First-principles data

According to r²SCAN on r²SCAN+rVV10 geometries, a surface Ir atom (bonded to 9 Ir, and to N of the adsorbate; 0.2 Å above the adsorbate-free surface's top heavy atom; one of 2 alike) beside intact adsorbed Zr(NMe2)4 on clean Ir(111) (θ = 0.98 nm⁻²) has a Bader charge on Ir in the ground state of 0.13 e and a q_Bader(Ir) with the core hole (hole charge included) of -0.03 e.